DFT results

| compound | symmetry | case | functional | remark | result |
|---|---|---|---|---|---|
| rhombohedrally stacked bilayer MoSi$_2$N$_4$ (AbBcBbA–BcCaCcB) | - | sites lettered from the bottom, anions in capitals, doped by two symmetric gates, carriers at 300 K, atoms held fixed | LDA | not checked against measurements | share of the carriers on layer 1 from the bottom with 3×10¹³ holes per cm² 0.60; share of the carriers on layer 2 from the bottom with 3×10¹³ holes per cm² 0.40; share of the carriers on layer 1 from the bottom with 1×10¹³ holes per cm² 0.73; share of the carriers on layer 2 from the bottom with 1×10¹³ holes per cm² 0.27; share of the carriers on layer 1 from the bottom with 0.3×10¹³ holes per cm² 0.87; share of the carriers on layer 2 from the bottom with 0.3×10¹³ holes per cm² 0.13 |
| MFM capacitor at 0 V (ferroelectric: tetragonal P4mm PbTiO$_3$ (001), both electrodes: Pd (001)) | - | 16 cation planes thick, ending in TiO2 below and PbO above, fcc Pd strained to fit the film, abrupt single-domain model, polarized toward the top interface, planes counted from the interface that the polarization points away from | r2SCAN+rVV10 | not checked against measurements | out-of-plane polar cation-anion offset in cation plane 1 0.31 Å; out-of-plane polar cation-anion offset in cation plane 2 0.40 Å; out-of-plane polar cation-anion offset in cation plane 3 0.32 Å; out-of-plane polar cation-anion offset in cation plane 4 0.42 Å; out-of-plane polar cation-anion offset in cation plane 5 0.32 Å; out-of-plane polar cation-anion offset in cation plane 6 0.43 Å |
| a free-standing (110) film of 7 cation layers cut from zinc blende (F-43m) ZnO | - | indexed on a 4.5 × 4.5 × 4.5 Å cell, bare | r2SCAN+rVV10 | this method missed its lab check | change from the bulk in the spacing between cation layers 1 and 2 (counted from the surface, mean of both faces) -17.2 %; change from the bulk in the spacing between cation layers 2 and 3 (counted from the surface, mean of both faces) 4.1 %; change from the bulk in the spacing between cation layers 3 and 4 (counted from the surface, mean of both faces) -1.1 % |
| reaction Mo((CH3)3CN)2(C2H5)Cl* → Mo((CH3)3CN)2(C2H4)Cl* + H* on Mo(110) | - | - | harmonic transition-state theory on RPBE//rev-vdW-DF2 | a bond is so stretched that an adsorbate may be little more than its pieces | log10 of the forward rate constant in s⁻¹ (200 °C) 5.7; log10 of the forward rate constant in s⁻¹ (300 °C) 6.8; log10 of the forward rate constant in s⁻¹ (400 °C) 7.6 |
| a-In–Ga–Zn–O with cation ratio In:Ga:Zn = 1:1:2 | - | O atom (bonded to 2 In and 1 Zn; 2.99 Å from the defect) at interstitial H (charge -1; as H on metal; nearest metals In at 1.8 Å, In at 2.0 Å, In at 2.9 Å, Zn at 3.0 Å and Zn at 3.0 Å) | HSE06 on r2SCAN geometries | such values missed their lab check; a learned potential made the glass; usually not the lowest form at this charge; includes a lasting rearrangement of the glass | quadrupole coupling C_Q of ¹⁷O 5.82 MHz |
| CuCl(110) | - | reaction Cu(CNCH3)* + Cl* → Cu vacancy + CuCl(CNCH3)(g) at a top Cu atom (originally bonded to 3 Cl), 1.60 nm² cell | rev-vdW-DF2//r2SCAN+rVV10 | not checked against measurements; the whole slab distorted, so it may not be the real surface | desorption energy of the etch product 1.51 eV |
| 2H-MoS$_2$ | P6$_3$/mmc | boron at an interstitial site | HSE06 | a lower state may be missing; a charge may not be stable; this method missed its lab check | transition level above valence band (+3/+1) 0.06 eV; transition level below conduction band (+3/+1) 1.39 eV |
| diamond cubic Si | Fd-3m | As on Si's site next to Pt on Si's site, charge 0, spin 1/2, about Cs symmetry, nucleus: Si with 1 Pt at 2.33 Å and 3 Si at 2.33 to 2.40 Å, 2.33 Å from the atom with the most spin, mean of 2 alike | HSE06 | the isotropic part lacks core polarization | principal ²⁹Si hyperfine value (smallest in size) -76.1 MHz; principal ²⁹Si hyperfine value (middle in size) -77.9 MHz; principal ²⁹Si hyperfine value (largest in size) -127 MHz |
| wurtzite GaN | P6$_3$mc | phosphorus at an interstitial site, in the lowest form on its migration path | r2SCAN | not checked against measurements | relaxation volume (charge +3, Fermi level at the valence band top) 19.8 Å³; relaxation volume (charge +3, Fermi level at the conduction band bottom) 36.9 Å³ |
| hydroxylated monoclinic HfO$_2$(001), with 7.6 bridging OH per nm² | - | etch step HF(g) → F (on 1 Hf) + H (on 1 O) (HF splitting its H-F bond, starting over Hf and O), 1.06 nm² cell | r2SCAN+rVV10 | - | zero-point correction to the reaction energy (from the separated reactants to the product) 0.10 eV |
| a-In–Ga–Zn–O with cation ratio In:Ga:Zn = 5:1:6 | - | O atom (neighbours Ga at 1.84 Å (which has 4 O), Zn at 1.93 Å (4 O), In at 2.10 Å (3 O); 3.16 Å from the defect) at an O vacancy holding two H (charge +1; as one H on metal and a hydroxyl; the missing O was bonded to 2 In and 1 Ga; nearest metals Ga at 1.9 Å, In at 2.4 Å, In at 2.5 Å, Zn at 3.2 Å and Zn at 3.7 Å) | HSE06 on r2SCAN geometries | a learned potential made the glass; this form is never the stable one in HSE06 | net s spin on the atom (in its PAW sphere) 0.009 electrons; net p spin on the atom (in its PAW sphere) 0.048 electrons |
| clean NiSi(010) (Pnma setting, b the shortest axis) | - | C atom (bonded to 2 H, O and C) of intact adsorbed EtOH, coverage 0.89 per nm² | r2SCAN ΔSCF on r2SCAN+rVV10 geometries | its lab check passed, but had no case like this; the thin slab distorts; the surface is metastable, as it has a lower form | core-level C 1s binding energy (from the Fermi level, calibrated to one measured line) 287.08 eV |
| amorphous InGaZnO4 of low density (5.53 g/cm³) | - | In atom (bonded to 5 O at 2.05 to 2.38 Å), defect-free, quenched sample 3 | LAK on r2SCAN geometries | such values missed their lab check, which had only other elements; a learned potential made the glass | quadrupole coupling C_Q of ¹¹⁵In 149 MHz |
| corundum (Al$_2$O$_3$) | - | nitrogen substituting for oxygen, charge +2, spin 1/2, about C1 symmetry, nucleus: Al with 5 O at 1.85 to 1.99 Å and 1 N at 1.96 Å, 1.96 Å from the atom with the most spin | HSE06 | - | quadrupole coupling eQVzz/h of ²⁷Al 4.33 MHz; field-gradient asymmetry η 0.75; net spin on the atom (in its Voronoi cell) -0.004 electrons; net s spin on the atom (in its PAW sphere) -0.002 electrons; net p spin on the atom (in its PAW sphere) -0.004 electrons |
| GaAs | F-43m | periodically ordered alloy containing 1 Sb_As per 4 As lattice sites, neutral Ga4As3Sb cell of symmetry P-43m, in tension along [111], other stresses relaxed | PBEsol | - | true tensile stress (at 15% tensile strain) 11.6 GPa; true tensile stress (at 16% tensile strain) 11.6 GPa; true tensile stress (at 17.5% tensile strain) 11.5 GPa; true tensile stress (at 20% tensile strain) 9.90 GPa |
| rubidium–xenon neutral-atom pair in isolation | - | lowest electronic state found, the interaction energy over the bare nuclei's repulsion | scalar-relativistic r2SCAN | not checked against measurements | screening function (0.7 Å apart) 0.0245; screening function (0.8 Å apart) 0.0171; screening function (0.9 Å apart) 0.0124; screening function (1 Å apart) 0.00930; screening function (1.1 Å apart) 0.00715; screening function (1.2 Å apart) 0.00554 |
| OH⁻-induced Si–O scission of Si(NHSiH$_3$)(OSiH$_3$)(OH)-OSiH$_3$ (SiON cluster model) in water | - | 3 further explicit waters, etchant at 1 mol/L, associative path | ωB97M-V/C-PCM//B3LYP-D4 | this method missed its lab check | Gibbs energy barrier at 25 °C (largest rise from the reactants or any minimum reached first) 43.7 kJ/mol; log10 of the Eyring rate per bond in s⁻¹ (25 °C, 1 mol/L of etchant) 5.1 |
| α-quartz SiO2 | P3221 | Zr on Si's site next to interstitial O, charge +2, spin 1, about C1 symmetry, nucleus: Si with 4 O at 1.56 to 1.91 Å, 2.76 Å from the atom with the most spin | DD-PBE0 on HSE06 geometries | the isotropic part lacks core polarization | isotropic ²⁹Si hyperfine coupling a -9.04 MHz; axial ²⁹Si hyperfine coupling b (A∥ = a + 2b) -2.67 MHz |
| gaseous Mg(CF3)Cl | - | name: chloro(trifluoromethyl)magnesium | PBE0-D3(BJ)//ωB97X-D3(BJ) | not checked against measurements | vertical ionization energy 10.76 eV; adiabatic ionization energy 9.77 eV; vertical electron affinity 0.51 eV; adiabatic electron affinity 1.29 eV; anion vertical detachment energy 2.04 eV |
| CHCHO adsorbed on the Ni (111) facet | - | - | r2SCAN+rVV10//rev-vdW-DF2 | the same calculation in rev-vdW-DF2 missed its lab check | formation energy (against CH4(g), H2O(g) and H2(g)) 2.48 eV |
| gas-phase reaction PMe2(NHtBu) → PMe2 + NHtBu | - | - | a collision-limit estimate on r2SCAN-D4//PBE0-D3(BJ) | not checked against measurements | log10 of an upper bound on the high-pressure rate constant in s⁻¹ (200 °C) -11.7; log10 of an upper bound on the high-pressure rate constant in s⁻¹ (300 °C) -6.2; log10 of an upper bound on the high-pressure rate constant in s⁻¹ (400 °C) -2.3 |
| the aqueous cleavage of the Ge-H bond of GeH(GeH3)2-H (a cluster model of germanium) by HF2⁻ | - | no further explicit waters, etchant at 1 mol/L, direct path with no adduct | ωB97M-V/SMD//B3LYP-D4 | this method missed its lab check; with so few waters the separated reactants lie too high, so the etchant seems too reactive; ωB97M-V's barriers for Ge and SiGe are far above those from measured etch rates | Gibbs energy barrier at 25 °C (largest rise from the reactants or any minimum reached first) 125.3 kJ/mol; log10 of the Eyring rate per bond in s⁻¹ (25 °C, 1 mol/L of etchant) -9.2; log10 of the second-order Eyring rate constant per bond in L mol⁻¹ s⁻¹ (25 °C, dilute limit) -9.2 |
| bare TiN(100) surface | - | N atom (in C2H6N; bonded to 2 C, and to Ti of the surface) of the adsorbed product of the step SiMe3(NMe2) → SiMe3* + NMe2*, coverage 0.86 per nm² | PBEsol ΔSCF on r2SCAN+rVV10 geometries | not checked against measurements; the product may have lower forms; the hole is probably overscreened in this small cell | core-level N 1s binding-energy shift (relative to N bonded to 2 C and Si in gaseous SiMe3(NMe2), after adding the adsorbate-free surface's work function) -2.93 eV |
| polar orthorhombic (Pca21) Hf$_{0.5}$Zr$_{0.5}$O$_2$ with Gd on 6.25% of the cation sites and compensating vacancies on 1.56% of the O sites | - | (111) film at 0% biaxial strain, one quasi-random Hf15Zr15Gd2O63 cell, single domain, axis 1 the long one and 3 along the polarization as counted from fluorite | PBEsol | not checked against measurements | elastic constant C44 80 GPa; elastic constant C55 76 GPa; elastic constant C66 111 GPa |
| NiAl | Pm-3m | in shear on (123) along [11-1], other stresses relaxed | RPBE | - | true shear stress (at 21% shear strain) 9.09 GPa; true shear stress (at 24.5% shear strain) 9.89 GPa; true shear stress (at 28% shear strain) 10.1 GPa; true shear stress (at 29.8% shear strain) 10.0 GPa; true shear stress (at 31.5% shear strain) 9.55 GPa |
| Mo$_2$N | I4$_1$/amd | freestanding 0.75 nm thick membrane with (101) surface orientation, made, 12 atomic layers, both faces Mo-terminated and cut 0.94 Å above the next Mo/N layer | r2SCAN | - | relaxed interlayer spacing (layers 1 and 2 from the top) 0.760 Å; relaxed interlayer spacing (layers 2 and 3 from the top, negative as they have swapped) -0.060 Å; relaxed interlayer spacing (layers 3 and 4 from the top) 0.948 Å |
| gaseous SiH3(CH2SiMe3) | - | name: (trimethylsilylmethyl)silane | r2SCAN-D4//ωB97X-D3(BJ) | not checked against measurements | vertical ionization energy 9.66 eV; adiabatic ionization energy 8.90 eV |
| substitutional N on the O site in amorphous In-Zn-O (In:Zn = 1:2) | - | at an O site originally bonded to In at 2.11 Å, In at 2.13 Å, In at 2.26 Å, In at 2.32 Å | HSE06 | a learned potential made the glass; not checked against measurements, and a related check on crystals missed; a single hole may be bound too weakly; one site in one model; includes a lasting rearrangement of the glass | transition level below conduction band (+1/0) -0.03 eV; transition level above valence band (+1/0) 2.08 eV |
| CH$_3$CH(CH$_3$)C(CH$_3$)CH$_3$* → CH$_3$C(CH$_3$)C(CH$_3$)CH$_3$* + H* on Ru(10-11) | - | - | harmonic transition-state theory on r2SCAN+rVV10//rev-vdW-DF2 | the same calculation in rev-vdW-DF2 missed its lab check on barriers | log10 of the backward rate constant in s⁻¹ (300 °C, per site at unit coverages) 5.8 |
| a regular As-As bond near the interface of Al2O3 on As-terminated In0.5Ga0.5As(001) | - | 1.2 Å into the In0.5Ga0.5As from interface 1, the upper As-terminated (001) face of In0.5Ga0.5As against Al2O3, total charge 0, reaction: among the atoms of As-As + H2, a step that breaks As-As and H-H and forms As-H and As-H | r2SCAN + harmonic transition-state theory | one path at one site in one model; a more direct path may be much lower; only H's modes are counted, with one too many at the saddle; no tunnelling; not checked against measurements | kinetic isotope effect on the forward rate, hydrogen over deuterium (at 125 °C) 2.0; kinetic isotope effect on the forward rate, hydrogen over deuterium (at 400 °C) 1.6; kinetic isotope effect on the reverse rate, hydrogen over deuterium (at 125 °C) 1.8; kinetic isotope effect on the reverse rate, hydrogen over deuterium (at 400 °C) 1.3 |
| gaseous PH2(NEtMe) | - | - | PBE0-D3(BJ) | - | shortest P-H distance (centre to ligand) 1.421 Å; longest P-H distance (centre to ligand) 1.437 Å; P-N distance (centre to ligand) 1.697 Å; intrinsic atomic orbital charge on the central P 0.34 e; Bader charge on the central P 1.74 e |
| dissociation of adsorbed N$_2$H$_4$ into 2 adsorbed NH$_2$ on Ir(111) at a F precoverage of 13.6 nm⁻² | - | 1.03 nm² cell | harmonic transition-state theory on optB88-vdW//rev-vdW-DF2 | the same calculation in rev-vdW-DF2 missed its lab check on clean surfaces' barriers; no saddle, and the path may rise further | log10 of the forward rate constant in s⁻¹ (200 °C) 6.3; log10 of the forward rate constant in s⁻¹ (300 °C) 7.6; log10 of the forward rate constant in s⁻¹ (400 °C) 8.6; log10 of the backward rate constant in s⁻¹ (300 °C, per site at unit coverages) 8.9 |